Crystal  Symmetry  Case  Functional  Remark  Result
In2Ga2AlN5  C222_1  +0.5% strain applied along the [010] axis  AM05  -  direction-averaged hole mass m_h (harmonic mean) 0.275 m0
ordered Mg0.25Zn0.75O  P3m1  +1% biaxial strain in (11-20), no Poisson relaxation  PBEsol  -  CBM effective mass 0.19 m0
MoNbN2  P4/mmm  -  PW91  doubtful: it includes the strain energy of another functional's geometry  formation energy from the elements -0.55 eV per atom
RhCuAl2  Fm-3m  +1.12% shear strain between [001] and [110]  AM05  -  calculated bandgap energy 0.00 eV